step 1,3-cyclohexadiene* → cyclo[CH₂CHCHCHCHCH]* + H* on Mo(110) bearing a precoverage of 3.6 N(CH₃)₂ per nm², 1.12 nm² cell, chd: 1,3-cyclohexadiene by harmonic transition-state theory on optB88-vdW//rev-vdW-DF2 (remark: the same calculation in rev-vdW-DF2 missed its lab check on clean surfaces' barriers; the layer rearranges into a higher form than its reference, and a lower one may exist; may be too fast, as any rise to the separated fragments isn't counted) => log10 of the rate constant of the forward reaction in s⁻¹ at 200 °C 10.9, log10 of the rate constant of the forward reaction in s⁻¹ at 300 °C 11.3, log10 of the rate constant of the forward reaction in s⁻¹ at 400 °C 11.7
gaseous Ni(CO)(PH3), name: carbonyl(phosphine)nickel by binary-encounter-Bethe (BEB) theory on G0W0 levels//ωB97X-D3(BJ) (remark: not checked against measurements) => Maxwellian electron-impact ionization rate coefficient at Te = 2 eV 1.2e-15 m³/s, Maxwellian electron-impact ionization rate coefficient at Te = 3 eV 5.6e-15 m³/s, Maxwellian electron-impact ionization rate coefficient at Te = 5 eV 2.5e-14 m³/s, Maxwellian electron-impact ionization rate coefficient at Te = 10 eV 1e-13 m³/s
Ru(CO)5 adsorbed on Ru(0001) precovered with 5.0 O per nm², 1.59 nm² cell by rev-vdW-DF2 (remark: this method missed its lab check on clean surfaces; a ligand is bound by another atom than usual; an adsorbed state may be short-lived) => energy of adsorption (negative = exothermic) -3.67 eV
a-In-Ga-O (cation ratio In:Ga = 1:5), O atom (bonded to 4 Ga; 2.67 Å from the defect) at interstitial H (charge +1; as a hydroxyl; nearest metals Ga at 2.3 Å, Ga at 2.6 Å, Ga at 2.8 Å, Ga at 2.8 Å and Ga at 2.8 Å) by r2SCAN (remark: not checked against measurements; a learned potential made the glass; without the cell's charged background, about 0.2 eV higher per unit of positive charge; with the core hole its sign may differ) => O 1s binding energy shift in the initial-state approximation, relative to the O mean in the pristine film 0.44 eV, initial-state O 1s core-level binding energy shift relative to the same atom in the defect-free structure 0.12 eV
a-In-Ga-Zn-O (In:Ga:Zn = 1:4:1) containing an H_i defect, number of atoms: 174, sample index: 6 by DD-PBE0 + transition-state theory with r²SCAN prefactors (remark: a learned potential made the glass; the activation energy is too high, to judge by measurements) => common logarithm of the defect's diffusion coefficient in cm² s⁻¹, charge state +1, 100 °C -19.3, common logarithm of the defect's diffusion coefficient in cm² s⁻¹, charge state +1, 200 °C -15.5, common logarithm of the defect's diffusion coefficient in cm² s⁻¹, charge state +1, 300 °C -13.0, common logarithm of the defect's diffusion coefficient in cm² s⁻¹, charge state +1, 400 °C -11.2
the aqueous cleavage of the Si-Ge bond of Si(GeH3)3-GeH3 (a cluster model of SiGe) by OH⁻ with N(CH3)4⁺, 3 further explicit waters, etchant at 1 mol/L, its parts already together, associative path by ωB97M-V/SMD//B3LYP-D4 (remark: this method missed its lab check) => reactant-complex free energy at 25 °C, referenced to the free reactants 26.5 kJ mol⁻¹, ΔG‡(TS1) vs. separated reactants (Si–O formation, 25 °C) 44.1 kJ mol⁻¹, G(first intermediate, adduct) − G(separated reactants) at 25 °C 29.0 kJ mol⁻¹, relative Gibbs energy ΔG of INT2 (bond cleaved, incoming group bound to the central atom, 25 °C, separated reactants as zero) 19.5 kJ mol⁻¹, ΔG(separated reactants → H-transfer TS3) at 25 °C 28.1 kJ mol⁻¹, free energy of the product complex with respect to the isolated reactants at 25 °C -45.0 kJ mol⁻¹
Ruddlesden-Popper Sr5Ti4O13 with 2 K for Sr and 2 Ta for Ti in 2 formula units, lowest arrangement found, stress-free, space group C2, the ideal Ruddlesden-Popper cell's axes a ≤ b, single domain at 0 K and fixed strain by LDA (remark: the same calculation in r2SCAN+rVV10 missed its lab check; functionals disagree over twofold along one direction; the cell is polar, so this may be a frozen ferroelectric's response) => mean static relative permittivity 110, static dielectric constant ε0 in the a direction 153, b-axis static dielectric constant 154, static dielectric constant along c 23.8
(101) surface of α-cristobalite SiO₂ with a single-silanol density of 4.9 nm⁻², etch step (*O)2SiF2 + HCl(g) + NH3(g) → (*O)SiClF2 + *OH + NH3(g) (HCl breaking the Si-O back bond, with NH3 as the proton's relay; once the site has reacted with 1 HF), cell area 1.63 nm² by transition-state theory on HSE06-D3(BJ)//r²SCAN+rVV10 (remark: r2SCAN+rVV10 missed its lab check on barriers; a higher saddle may lie on the way; a proton is already shared or passed in the adsorbed state; the products lie above the transition state; the saddle covers only a later part of the step) => log10 k (k in s⁻¹, reaction from the adsorbed state, 25 °C) -10.4, log10 k (k in s⁻¹, reaction from the adsorbed state, 250 °C) -0.5, log10 k (k in s⁻¹, reaction from the adsorbed state, 600 °C) 4.7
HCOOH(ads) → COOH(ads) + H(ads) on Ir(211) at a CO precoverage of 9.1 nm⁻², supercell area of 1.09 nm² by harmonic transition-state theory on r²SCAN+rVV10//rev-vdW-DF2 (remark: the same calculation in rev-vdW-DF2 missed its lab check on clean surfaces' barriers) => log10 of the rate constant of the forward reaction in s⁻¹ at 200 °C 5.9, log10 of the rate constant of the forward reaction in s⁻¹ at 300 °C 7.1, log10 of the rate constant of the forward reaction in s⁻¹ at 400 °C 8.0, log10(k_rev/s⁻¹) at 300 °C, per site at unit coverages 1.5
Co on the Al site at the coincidence interface between RuAl(110) and N-terminated TiN(111), A = 1.64 nm² per solute, coincidence lattice of 13:21 surface meshes, azimuthal rotation 11.3°, TiN strained by 1.7% and -1.2% by r2SCAN (remark: this method missed its lab check; an idealized interface, with no sites tried inside the TiN; the host has moments that may be an artifact) => change in Griffith work of interfacial separation per solute atom (Rice-Wang, negative if embrittling), solute on the RuAl fracture surface 0.05 eV, solute-induced change in the work of separation per unit area, with the solute left on the RuAl fracture surface 0.00 J/m2
gas-phase MoOCl₄ + CH₃C(O)OH ⟶ MoO(CH₃C(O)O)Cl₃ + HCl by transition-state theory with Eckart tunneling on r²SCAN-D4//ωB97X-D3(BJ) (remark: the same calculation in ωB97M-V missed its lab check on rates; overstated, as the saddle lies below the reactants) => log10 rate constant (cm3 molecule-1 s-1, 100 °C, high-P limit) -13.0, log10 rate constant (cm3 molecule-1 s-1, 200 °C, high-P limit) -13.3, log10 rate constant (cm3 molecule-1 s-1, 300 °C, high-P limit) -13.5, log10 rate constant (cm3 molecule-1 s-1, 400 °C, high-P limit) -13.6
Nd-doped monoclinic ZrO₂ (P21/c) with Nd on 6.25% of cation sites and charge-compensating vacancies on 1.56% of O sites, epitaxially strained to the (001) plane of the polar phase at -2% biaxial strain, in its own lowest-energy orientation, single Zr₃₀Nd₂O₆₃ SQS by HSE06 on r²SCAN+rVV10 geometries (remark: not checked against measurements; 4f levels left out) => energy of the highest filled state with respect to the polar Pca2_1 film's, with the anions as the alignment reference -0.12 eV, anion-aligned conduction band edge, with the polar Pca21 film's conduction band edge as zero 0.02 eV
gaseous RuBr(CO)2, name: bromodicarbonylruthenium by binary-encounter-Bethe (BEB) theory on G0W0 levels//ωB97X-D3(BJ) (remark: not checked against measurements) => σ_max (total electron-impact ionization) 15.8 Å², electron energy at the ionization cross section maximum 78 eV
the reaction Al(CH3CH(CH2)CH3)3* + RuCl4* → Al(CH3CH(CH2)CH3)3Cl* + RuCl3* on Al/Ru-terminated RuAl(110) by rev-vdW-DF2 (remark: this method missed its lab check; only an estimate, as no saddle converged; further bonds break past the saddle) => activation barrier from reactants adsorbed at infinite separation 1.64 eV
3C-SiC [F-43m], Zn on Si's site, 3C polytype, charge +1, spin 3/2, about Td symmetry, nucleus: C with 4 Si at 1.88 to 1.89 Å, 6.02 Å from the atom with the most spin, mean of 12 alike by r²SCAN on HSE06 geometries (remark: in a test radical the isotropic part was over 25% off the all-electron value) => A_iso(¹³C) 0.81 MHz, dipolar ¹³C hyperfine coupling constant T (A∥ = a_iso + 2T) 0.52 MHz
reaction of H₃O⁺(aq) with the AlN model cluster Al(OH)F(H₂O)-NHAl(OH)₂(H₂O) that hydrolyzes the Al–N bond, 3 extra explicit H2O, [etchant] = 1 M, hydrolysis pathway by LC-ωPBE-D3(BJ)/SMD//B3LYP-D4 (remark: this method missed its lab check; the metal has fewer neighbors than in many solids, so may react far more easily than its film; the metal may hold too few waters; ωB97M-V's barriers on metals are below measured ones; forms with a further bridge, which can be much lower, were left out) => Gibbs free energy of activation ΔG‡ at 25 °C for the greatest climb from the reactants or any previously reached minimum 74.5 kJ mol⁻¹, log10 of the per-bond transition state theory rate in s⁻¹ at 25 °C in 1 M etchant -0.3